According to DFT-PBEsol, HfZrTiNi3Sn3 [Cm] has an E_f of -0.64 eV per atom.
According to SevenNet-0 (machine-learned potential), InBP2 [P3m1, no. 156] has an E_f of 0.13 eV per atom.
According to DFT-PBE, In2Al8P5SbAs4 [Cm, no. 8] has an E_f of -0.43 eV per atom.
According to DFT-PBE, Co2Cu2In3Al3 [Pm] has an E_f of -0.15 eV per atom.